Simulation summary

Compound	Symmetry	Case	Method	Remark	Result
NH2/NH-terminated amorphous Si3N4 (4.3 NH2/nm², 4.3 NH/nm²)	-	reaction N-H* + Ru(chd)(CO)3 → N-Ru(CO)3(chd·H)* (Ru(chd)(CO)3 = tricarbonyl(1,3-cyclohexadiene)ruthenium), slab cell with a surface area of 1.16 nm²	r2SCAN+rVV10	not checked against measurements; its edge-sharing tetrahedra may be unusually reactive; one patch of a glass that a learned potential made; the slab has a lower form	ΔE_rxn (separated reactants → adsorbed products) 0.52 eV
one Pt atom adsorbed on 6% biaxially tensile-strained free-standing pristine graphene	-	-	RPBE on r2SCAN+rVV10 geometries	the same calculation in r2SCAN+rVV10 missed its lab check	maximum binding energy over all sites, relative to the free atom (positive = bound) 1.52 eV; E_TS (through-sheet penetration, free atom = 0) 3.60 eV
gas-phase dissociative electron attachment e⁻ + Si(allyl)F3 → Si(allyl)F2⁻ (rearranged) + F	-	-	r2SCAN-D4//ωB97X-D3(BJ)	not checked against measurements	thermodynamic threshold energy at 0 K 5.16 eV
(2×2) phase of fcc-site O on Ir(111) at 1/4 ML coverage	-	Mo atom (in C5MoO5; bonded to 3 C and 2 O, and to 3 Ir of the surface) of reacted Mo(CO)6 (split into C5MoO5 (on Ir and O) and CO (on Ir)), adsorbate coverage of 0.98 per nm²	r2SCAN ΔSCF on r2SCAN+rVV10 geometries	not checked against measurements; other products may be lower; less sure for a transition metal in a compound	Mo 3d5/2 core-level shift vs. Mo bonded to 6 C in gaseous molybdenum hexacarbonyl (adsorbate-free surface work function added) -0.88 eV; initial-state part of the Mo 3d5/2 shift (relative to Mo bonded to 6 C in gaseous hexacarbonylmolybdenum, after adding the adsorbate-free surface's work function) 1.88 eV; final-state (screening) part of the Mo 3d5/2 shift (relative to Mo bonded to 6 C in gaseous hexacarbonylmolybdenum, after adding the adsorbate-free surface's work function) -2.76 eV
Sc-doped polar orthorhombic ZrO2 (Pca2₁) with Sc on 6.25% of cation sites and charge-compensating vacancies on 1.56% of O sites	-	ε_xx = ε_yy = +2% referred to the polar phase's (111) plane, this phase's own lowest-energy orientation, one SQS realization, Zr30Sc2O63	r2SCAN+rVV10	-	mean Bader charge on Sc atoms 2.12 e; mean Bader charge on Zr atoms 2.69 e; mean Bader charge on O atoms -1.35 e
Cl/Si(100)-(2×1) at one Cl per dimer atom	-	reaction Cl* + PH3 → PH2* + HCl, 10 Pa gas pressure, 1.18 nm² cell	transition-state theory on optB88-vdW//r2SCAN+rVV10	r2SCAN+rVV10 missed its lab check on sticking probabilities	log10(net TOF / s⁻¹) at 150 °C, without competing reactions -8.7; log10(net TOF / s⁻¹) at 250 °C, without competing reactions -6.8; log10(net TOF / s⁻¹) at 350 °C, without competing reactions -5.6; log10(net TOF / s⁻¹) at 450 °C, without competing reactions -4.6
Si0.5Ge0.5(100)(2×1) with one F per dimer atom	-	etch step F(g) → F (on the site's own Si), with the surface's Ge-Si (the named bond) parted (the first reaction of F• near the Si-Ge dimer bond of (*Ge)2(*GeF)SiF), initial Si site coordination: 1 F at 1.59 Å + 3 Ge at 2.38/2.39/2.46 Å, A_cell = 1.22 nm²	RPBE//r2SCAN+rVV10	not checked against measurements; one random arrangement of the alloy	reaction energy from the separated reactants to the product -3.91 eV
lone Cu adatom on the bare (001) facet of tetragonal W2N (isotypic with β-Mo2N)	-	-	transition-state theory on r2SCAN+rVV10 with rev-vdW-DF2's prefactor	this method missed its lab check on barriers; the program warned about an electronic state; the slab's magnetism may be an artefact; the surface is metastable, as it has a lower form	adatom hop rate per path along the second-easiest diffusion direction at 25 °C 1.2e-06 s⁻¹; adatom hop rate per path along the second-easiest diffusion direction at 100 °C 0.0074 s⁻¹; adatom hop rate per path along the second-easiest diffusion direction at 250 °C 160 s⁻¹; adatom hop rate per path along the second-easiest diffusion direction at 400 °C 40000 s⁻¹
amorphous Al2O3 on amorphous InGaZn4O7	-	added N atom (bonded to 3 Al at 1.85 to 1.91 Å and 1 Zn at 2.04 Å; 2.4 Å into the amorphous Al2O3 from the interface) at an O vacancy with 2 N in place of 2 O beside it (charge 0; 1.3 Å into the amorphous Al2O3 from the interface) in a stack	r2SCAN ΔSCF on HSE06 geometries	atoms' shifts narrowly missed their lab check; one small model of the interface; includes a wider rearrangement of the stack; atoms move off their sites	N 1s binding energy relative to the valence band maximum of amorphous InGaZn4O7, calibrated to one measured peak 393.78 eV
GaN	-	rhodium in an interstitial position (Rh_i), overall spin moment 1 μB when the defect charge is +2, 2 μB when it is +1	DD-r2SCAN	-	offset ΔQ of the potential energy curve minima for charge states +2 and +1 2.54 amu^½ Å; largest shift in atomic position between the relaxed +2 and +1 charge states 0.14 Å
an adlayer of CH on Ru/Si-terminated CsCl-type RuSi(110)	-	0.97 nm² cell	rev-vdW-DF2	-	surface work function at 8.2 adsorbates/nm² 4.24 eV; layer-averaged Bader charge of the adsorbates at a surface density of 8.2 nm⁻² -1.22 e; surface work function at 9.3 adsorbates/nm² 4.10 eV; layer-averaged Bader charge of the adsorbates at a surface density of 9.3 nm⁻² -1.17 e; surface work function at 10.3 adsorbates/nm² 4.12 eV; layer-averaged Bader charge of the adsorbates at a surface density of 10.3 nm⁻² -1.21 e
monoclinic HfO2	P2_1/c	defect pair of a hafnium vacancy and hafnium-site tungsten (V_Hf–W_Hf), charge -2, atom: W with 7 O at 1.77 to 2.29 Å, part of the defect	PBEsol ΔSCF on r2SCAN geometries	such values missed their lab check, which had only other elements	W 4f core-level binding energy shift relative to substitutional W on the Hf site in charge state +2 -1.08 eV
Al(N(CH3)2)2* + TaCl5* → Al(N(CH3)2)2Cl* + TaCl4* on the Al-terminated Al3Ta(110) surface	-	-	rev-vdW-DF2	-	r(Ta···Cl) of the scissile bond in the transition structure 2.53 Å; Al-Cl separation at the saddle point for the nascent bond 3.66 Å; rigid-slab imaginary frequency at the first-order saddle point, given as a positive number 24 1/cm; net QTAIM charge on the adsorbate in the transition state -2.55 e; zero-point energy contribution to the forward activation barrier 0.02 eV
amorphous SiO2 with 4.1 OH per nm²	-	etch step (*O)2SiF2 + HF(g) → (*O)SiF3 + *OH (HF breaking the Si-O back bond), at a site where one Si atom starts bonded to F at 1.58, F at 1.58, O at 1.59, O at 1.61 Å, 1.45 nm² cell	rev-vdW-DF2//r2SCAN+rVV10	not checked against measurements; one patch of a glass that a learned potential made; one site of one small amorphous model; the surface is metastable, as it has a lower form	E_ads of the reactant prior to reaction (more negative = stronger binding) -0.27 eV; reaction energy from the separated reactants to the product -0.25 eV; lowest reaction energy found among the sites, separated reactants to product -0.55 eV
α-Al2O3	R-3c	defect pair of hydrogen in an interstitial position and aluminum-site magnesium (H_i–Mg_Al), charge -1, spin 1/2, about C3 symmetry, nucleus: O with 4 Al at 1.88 to 1.99 Å and 1 H at 2.03 Å, 2.03 Å from the atom with the most spin, mean of 3 alike	r2SCAN on HSE06 geometries	this charge is never the stable one; in a test radical the isotropic part was over 25% off the all-electron value	¹⁷O isotropic hyperfine coupling constant -43.3 MHz; anisotropic part b of the ¹⁷O hyperfine interaction (A∥ = a_iso + 2b) -10.3 MHz
a 4-atom Sn cluster on Ti(0001)	-	lowest flat-lying form	GGA-PBEsol	the program warned about an electronic state; the slab's magnetism may be an artefact	r_min(Sn-Sn) within the cluster 2.95 Å; d_min to surface Ti 2.70 Å; m_s of the cluster (Hirshfeld, net) 0.0 Bohr magnetons; adhesion energy relative to the free cluster frozen in its supported geometry (positive = bound) 11.20 eV